Simulation summary

At the DFT-r2SCAN level, Y2Pd2B2CN (P4mm) shows a mean Bader charge (Y) of 1.92 e, a mean Bader charge (Pd) of -0.45 e, a mean Bader charge (B) of 0.81 e, a mean Bader charge (C) of -2.40 e and a mean Bader charge (N) of -2.16 e.
According to r2SCAN+rVV10, RbI3O8 (P-4) has a mean Bader charge (Rb) of 0.88 e, a mean Bader charge (I) of 2.69 e and a mean Bader charge (O) of -1.12 e.
According to r2SCAN+U, MgMnV4O12 (P1) has a mean Bader charge (Mg) of 1.77 e, a mean Bader charge (Mn) of 1.86 e, a mean Bader charge (V) of 2.30 e and a mean Bader charge (O) of -1.07 e.
According to DFT-r2SCAN, Li3Mn2US6 (C2/m) has a mean Bader charge (Li) of 0.90 e, a mean Bader charge (Mn) of 1.29 e, a mean Bader charge (U) of 2.17 e and a mean Bader charge (S) of -1.24 e.
At the DFT-r2SCAN level, YZn8 (I4/mmm) shows a mean Bader charge (Y) of 1.48 e and a mean Bader charge (Zn) of -0.18 e.
According to DFT-r2SCAN, La2Rh3IrGe4 (P-4m2) has a mean Bader charge (La) of 1.58 e, a mean Bader charge (Rh) of -0.61 e, a mean Bader charge (Ir) of -0.97 e and a mean Bader charge (Ge) of -0.09 e.
At the DFT-r2SCAN level, HfZr2Ni3PdAs4 (Pm) shows a mean Bader charge (Hf) of 1.67 e, a mean Bader charge (Zr) of 1.63 e, a mean Bader charge (Ni) of -0.21 e, a mean Bader charge (Pd) of -0.44 e and a mean Bader charge (As) of -0.97 e.
According to r2SCAN+U, RbNpO2(CO3) (Pmn21) has a mean Bader charge (Rb) of 0.91 e, a mean Bader charge (Np) of 2.69 e, a mean Bader charge (C) of 2.36 e and a mean Bader charge (O) of -1.19 e.
According to DFT-r2SCAN, La2Co4InGe3 (P-4m2) has a mean Bader charge (La) of 1.51 e, a mean Bader charge (Co) of -0.26 e, a mean Bader charge (In) of -0.03 e and a mean Bader charge (Ge) of -0.65 e.
At the DFT-r2SCAN level, LaY2MgAu4 (R-3m) shows a mean Bader charge (La) of 1.55 e, a mean Bader charge (Y) of 1.73 e, a mean Bader charge (Mg) of 1.54 e and a mean Bader charge (Au) of -1.64 e.
According to r2SCAN+rVV10, In3BiSe (P21/m) has a mean Bader charge (In) of 0.43 e, a mean Bader charge (Bi) of -0.37 e and a mean Bader charge (Se) of -0.92 e.
At the DFT-r2SCAN level, YPtAuGa2 (P4/nmm) shows a mean Bader charge (Y) of 1.83 e, a mean Bader charge (Pt) of -1.72 e, a mean Bader charge (Au) of -0.88 e and a mean Bader charge (Ga) of 0.38 e.
At the DFT-r2SCAN level, Ti2Fe5GaB2 (P4/mbm) shows a mean Bader charge (Ti) of 1.45 e, a mean Bader charge (Fe) of -0.22 e, a mean Bader charge (Ga) of -0.14 e and a mean Bader charge (B) of -0.83 e.
According to DFT-r2SCAN, ZrVSn (I4/mmm) has a mean Bader charge (Zr) of 1.29 e, a mean Bader charge (V) of 0.42 e and a mean Bader charge (Sn) of -1.71 e.
At the DFT-r2SCAN level, Mg5In4Sn (P4/mmm) shows a mean Bader charge (Mg) of 1.43 e, a mean Bader charge (In) of -1.43 e and a mean Bader charge (Sn) of -1.42 e.
According to DFT-r2SCAN, SrAu(SeO3)2 (C2/c) has a mean Bader charge (Sr) of 1.71 e, a mean Bader charge (Au) of 0.89 e, a mean Bader charge (Se) of 2.03 e and a mean Bader charge (O) of -1.11 e.
At the DFT-r2SCAN level, Sc5Pd2 (Ibam) shows a mean Bader charge (Sc) of 1.30 e and a mean Bader charge (Pd) of -3.26 e.
At the DFT-r2SCAN level, Bi2(SeO4)(TeO3)2 (C2/c) shows a mean Bader charge (Bi) of 2.09 e, a mean Bader charge (Te) of 2.40 e, a mean Bader charge (Se) of 2.94 e and a mean Bader charge (O) of -1.19 e.
At the r2SCAN+rVV10 level, C10H8F2O2 (P-1) shows a mean Bader charge (C) of 0.31 e, a mean Bader charge (H) of 0.08 e, a mean Bader charge (O) of -1.19 e and a mean Bader charge (F) of -0.69 e.
According to r2SCAN+U, BaSr2CrF8 (P-1) has a mean Bader charge (Ba) of 1.71 e, a mean Bader charge (Sr) of 1.73 e, a mean Bader charge (Cr) of 1.57 e and a mean Bader charge (F) of -0.84 e.
At the r2SCAN+U level, Fe3Cr2P6TeO24 (R3) shows a mean Bader charge (Fe) of 1.89 e, a mean Bader charge (Cr) of 1.99 e, a mean Bader charge (P) of 3.89 e, a mean Bader charge (Te) of 2.52 e and a mean Bader charge (O) of -1.48 e.
At the DFT-r2SCAN level, CuAgIn (Pnma) shows a mean Bader charge (Cu) of -0.16 e, a mean Bader charge (Ag) of -0.18 e and a mean Bader charge (In) of 0.34 e.
At the DFT-r2SCAN level, Mg2Pd5Sb2 (P4/mmm) shows a mean Bader charge (Mg) of 1.59 e, a mean Bader charge (Pd) of -0.53 e and a mean Bader charge (Sb) of -0.26 e.
According to r2SCAN+rVV10, Ca3HgI8 (R-3m) has a mean Bader charge (Ca) of 1.52 e, a mean Bader charge (Hg) of 0.55 e and a mean Bader charge (I) of -0.64 e.
According to r2SCAN+rVV10, C3H12BN (P21/c) has a mean Bader charge (C) of 0.11 e, a mean Bader charge (H) of -0.08 e, a mean Bader charge (B) of 1.93 e and a mean Bader charge (N) of -1.29 e.
At the DFT-r2SCAN level, BaPd2As2 (P4/nmm) shows a mean Bader charge (Ba) of 1.30 e, a mean Bader charge (Pd) of -0.31 e and a mean Bader charge (As) of -0.34 e.
According to DFT-r2SCAN, SrPdZn2 (R3m) has a mean Bader charge (Sr) of 1.37 e, a mean Bader charge (Pd) of -1.11 e and a mean Bader charge (Zn) of -0.13 e.
At the r2SCAN+rVV10 level, C13H14Cl2N2Pb (P21/m) shows a mean Bader charge (N) of -1.34 e, a mean Bader charge (H) of 0.05 e, a mean Bader charge (Pb) of 1.33 e, a mean Bader charge (C) of 0.16 e and a mean Bader charge (Cl) of -0.71 e.
At the DFT-r2SCAN level, Sc4TeSe2 (Cmcm) shows a mean Bader charge (Sc) of 1.30 e, a mean Bader charge (Te) of -1.72 e and a mean Bader charge (Se) of -1.74 e.
At the r2SCAN+rVV10 level, BaBi4O6Cl2 (I4/mmm) shows a mean Bader charge (Ba) of 1.59 e, a mean Bader charge (Bi) of 1.84 e, a mean Bader charge (O) of -1.25 e and a mean Bader charge (Cl) of -0.73 e.
According to r2SCAN+rVV10, ZrBr2Cl6 (C2/c) has a mean Bader charge (Zr) of 2.42 e, a mean Bader charge (Br) of 0.19 e and a mean Bader charge (Cl) of -0.47 e.
At the DFT-r2SCAN level, ordered TiPdAuIn0.5Al0.5 (P-4m2) shows a mean Bader charge (Ti) of 1.50 e, a mean Bader charge (Pd) of -1.13 e, a mean Bader charge (Au) of -1.44 e, a mean Bader charge (In) of 0.41 e and a mean Bader charge (Al) of 1.73 e.